First-principles data

formula, case, method, remark, lower bound of the common logarithm of the bare Si to Si3N4 uptake-rate ratio at T = 500 °C, lower bound of the common logarithm of the bare Si to Si3N4 uptake-rate ratio at T = 600 °C, upper limit on the base-10 logarithm of the ratio of precursor uptake rates on bare silicon versus Si3N4 at 500 °C, upper limit on the base-10 logarithm of the ratio of precursor uptake rates on bare silicon versus Si3N4 at 600 °C
"bare Si(100), with buckled dimers (p(2×2)) versus amorphous Si3N4 with 4.3 NH2 and 4.3 NH per nm²", "initial uptake of Si2H6 with no inhibitor, precursor at 10 Pa", transition-state theory on r²SCAN+rVV10 (no better than guessing on published processes), "this method missed its lab check on sticking probabilities; first steps on ideal surfaces, not a film's selectivity; one patch of a glass that a learned potential made; the limits are for a further step that takes 1 s or no time; the slab has a lower form; this approach missed its lab check on selectivity; uptake on Si3N4 may be too low", 6.8, 5.2, 8.1, 7.1